{"formula": "rhombohedral Mg4SnS4Te", "sg": "R3m", "xc": "PET-OMat-S (machine-learned potential)", "volume [Å³ per atom]": 20.8}
{"formula": "trigonal SrMg2H6", "sg": "P-31m", "case": "ε_biax = -0.75% in the (11-20) plane", "xc": "PBEsol", "lowest optical phonon at the zone centre (negative if imaginary) [cm⁻¹]": 41.05}
{"formula": "orthorhombic Ta6NiPt3", "sg": "Amm2", "case": "ε_biax = -1.5% in the (100) plane", "xc": "HSE06", "volume [Å³ per atom]": 16.2}
{"formula": "tetragonal Zn5In2S8", "sg": "I-4m2", "xc": "r2SCAN", "static permittivity": 9.4}